BiS2 (C2/m, No. 12) (at 4 GPa) was studied in r²SCAN, where its mean electron effective mass equals 0.35 m_e.

Within PBEsol, Ga4BP5 (R3m, No. 160) (at 3 GPa) is found to have a mean electron effective mass of 0.25 m_e.

KAg2PCl6 (R3, No. 146) ((0001)-plane biaxial strain: +3%) was studied in HSE06, where its mean electron effective mass equals 0.90 m_e.

Ba2TlNbO6 (R-3, No. 148) (-0.8% axial strain in the [0001] direction) was studied in LDA, where its mean electron effective mass equals 0.35 m_e.

K2MnBr4 (I4/mmm, No. 139) was studied in r²SCAN (remark: not the ground state; doubtful), where its mean electron effective mass equals 1.13 m_e.

Na2BeGeAs2 (P3m1, No. 156) was studied in SCAN, where its mean electron effective mass equals 0.35 m_e.

Within rVV10, AsOF (Cc, No. 9) ((100)-plane biaxial strain: +3%) is found to have a mean electron effective mass of 0.76 m_e.

Within optB88-vdW, Sr3Sc2O6 (I4/mmm) (+6.75% shear strain between [100] and [001]) is found to have a mean electron effective mass of 1.36 m_e.

Within LDA, C4H7BrINTe2 (Cc, No. 9) (remark: doubtful: the result may owe much to the strain of another method's geometry) is found to have a mean electron effective mass of 3.66 m_e.

BeCd2Se2Te (P3m1, No. 156) (at the lattice parameters of BeZn2Se2Te) was studied in PBEsol, where its mean electron effective mass equals 0.13 m_e.

Within r²SCAN, Mg2ZrPbO6 (R3) (+3% biaxial strain in the (0001) plane) is found to have a mean electron effective mass of 0.55 m_e.

C30H18 (C2/c) (at 8 GPa) was studied in non-SCC DFTB+LJ (tight binding), where its mean electron effective mass equals 2.22 m_e.

NaAlSiS4 (I-4, No. 82) was studied in rSCAN (remark: doubtful), where its mean electron effective mass equals 1.04 m_e.

Within BEEF-vdW, C2H12F6N2Si (C2/c) is found to have a mean electron effective mass of 1.03 m_e.

C4H12Ge (Pnma, No. 62) (at the lattice parameters of C4H12Si) was studied in HISS, where its mean electron effective mass equals 0.56 m_e.

Within HSE06+D3, C2H8Cl2N4S2Zn (P-1, No. 2) (remark: doubtful) is found to have a mean electron effective mass of 4.95 m_e.